Computed values

amorphous SiO2 with 4.1 OH per nm², carrying the product of O-H* + Mo(PhEt)2 → O-Mo(PhEt)(PhEt·H)*, reaction Mo(PhEt)(PhEt·H)* + H2 → MoH(PhEt)* + PhEt·H2, 1.45 nm² cell, gas at 10 Pa by transition-state theory on optB88-vdW//r²SCAN+rVV10 (remark: not checked against measurements; one patch of a glass that a learned potential made; the precursor's own reaction is doubtful; the slab has a lower form; with estimated vibrations) → Ea,des of the gaseous product at 250 °C (Arrhenius) 1.30 eV, lg(k_des/s⁻¹) for gaseous product desorption, T = 250 °C 5.9
amorphous Si3N4 with 4.3 NH2 and 4.3 NH per nm², carrying the product of Mo(cht)(CO)3 → Mo(cht)(CO)2* + CO, reaction Mo(cht)(CO)2* + H2 → Mo(cht)(CO)2(H2) (which leaves the surface), 1.16 nm² cell, gas at 10 Pa by transition-state theory on HSE06-D3(BJ)//r²SCAN+rVV10 (remark: not checked against measurements; its edge-sharing tetrahedra may be unusually reactive; one patch of a glass that a learned potential made; the slab has a lower form) → Ea,des of the gaseous product at 250 °C (Arrhenius) 0.64 eV, lg(k_des/s⁻¹) for gaseous product desorption, T = 250 °C 11.4
non-crystalline HfO2 with 6.7 surface OH groups per square nanometer, reaction OH* + pyrrole → NC4H4* + H2O, 1.19 nm² cell, gas at 10 Pa by transition-state theory on ωB97M-V//r²SCAN+rVV10 (remark: not checked against measurements; one patch of a glass that a learned potential made) → Ea,des of the gaseous product at 250 °C (Arrhenius) 0.98 eV, lg(k_des/s⁻¹) for gaseous product desorption, T = 250 °C 6.7
non-crystalline Al2O3 with 7.2 surface OH groups per square nanometer, reaction O-H* + Ru(EtCp)2 → O-Ru(EtCp)* + EtCpH (Ru(EtCp)2 = bis(ethylcyclopentadienyl)ruthenium), 1.11 nm² cell, gas at 10 Pa by transition-state theory on rev-vdW-DF2//r²SCAN+rVV10 (remark: not checked against measurements; one patch of a glass that a learned potential made; the slab has a lower form) → Ea,des of the gaseous product at 250 °C (Arrhenius) 1.01 eV, lg(k_des/s⁻¹) for gaseous product desorption, T = 250 °C 10.5
non-crystalline TiO2 with 4.1 surface OH groups per square nanometer, reaction O-H* + MoOF4 → O-MoOF3* + HF, 1.46 nm² cell, gas at 10 Pa by transition-state theory on optB88-vdW//r²SCAN+rVV10 (remark: not checked against measurements; one patch of a glass that a learned potential made) → Ea,des of the gaseous product at 250 °C (Arrhenius) 0.41 eV, lg(k_des/s⁻¹) for gaseous product desorption, T = 250 °C 12.1